When CuCoGeS4 in Imma (at 300 K) is calculated with r2SCAN, the lattice thermal conductivity (a) is 12 W/(m K), the lattice thermal conductivity (b) is 11 W/(m K) and the lattice thermal conductivity (c) is 13 W/(m K).